Computed values

Within r2SCAN meta-GGA, hexagonal CoAuSe2 (#194) is found to have a wavelength (dip in reflectance) of 400 nm and a reflectance (dip in reflectance) of 34 %. rhombohedral TlAcSeS (#160) was studied in r²SCAN+rVV10, where its distance to the next valence band equals 0.91 eV. monoclinic La4As2PTe (#10) was studied in r²SCAN+rVV10, where its absorption of a small sphere in water (400 to 700 nm) equals 9.6 μm²/μm³ and its absorption of a small sphere in water (700 to 1350 nm) equals 4.9 μm²/μm³. Within r2SCAN meta-GGA, monoclinic Ag4Zn5Ga2 (#10) is found to have a plasma frequency of 6.08 eV, a rms Fermi velocity of 9.93 ×10⁵ m/s, a resistivity times mean free path of 14.3 ×10⁻¹⁶ Ω m², a lowest plasma frequency of 5.96 eV, a highest plasma frequency of 6.27 eV and a resistivity times mean free path along best axis of 13.7 ×10⁻¹⁶ Ω m². monoclinic Au3ZnGa (#11) was studied in r2SCAN meta-GGA, where its nearest neighbours (Au–Ga) equals 2.61 Å and its nearest neighbours (Au–Zn) equals 2.61 Å. Within r2SCAN meta-GGA, Li12Mg3Si4 (I-43d) is found to have an interband ε2 (3 eV) of 15 and an interband ε2 (5 eV) of 5.3. orthorhombic Cu2Cr2O7 (#43) was studied in r²SCAN+U, where its volume equals 12.2 Å³/atom. Within HSE06 hybrid DFT, trigonal Cs3KCd2Br8 (#164) is found to have a calculated band gap of 4.67 eV. Within r2SCAN meta-GGA, hexagonal Ta2BP (#194) is found to have a states at Fermi level with spin-orbit coupling of 0.21 per eV per atom and a cohesive energy with spin-orbit coupling of 7.09 eV/atom. Within r2SCAN meta-GGA, orthorhombic Na2AcTcN4 (#31) is found to have an electron effective mass of 2.10 m_e. Within r2SCAN meta-GGA, rhombohedral Zr2CrCo3 (#166) is found to have an electrons per atom (filled shells, Zr 4d) of 3.2, a band centre from the Fermi level (filled shells, Zr 4d) of -2.27 eV, an electrons per atom (filled shells, Cr 3d) of 5.2, a band centre from the Fermi level (filled shells, Cr 3d) of -1.70 eV, an electrons per atom (filled shells, Co 3d) of 7.8 and a band centre from the Fermi level (filled shells, Co 3d) of -2.33 eV. trigonal RbFeMo2O8 (#164) was studied in r²SCAN+U, where its magnetic moment equals 0.00 μB/atom. Within r²SCAN+U, kieserite-type NiSeO4·H2O is found to have an elastic constant (C46) of -6.7 GPa. tetragonal Mg6AuSn (#123) was studied in r2SCAN meta-GGA, where its states at the Fermi level equals 0.32 per eV per atom. hexagonal ZrFeSb (#186) was studied in r2SCAN meta-GGA, where its volume equals 18.9 Å³/atom. trigonal Ir2Ga2Si (#164) was studied in r2SCAN meta-GGA, where its mean Bader charge (Ir) equals -1.34 e, its mean Bader charge (Ga) equals 0.73 e and its mean Bader charge (Si) equals 1.22 e.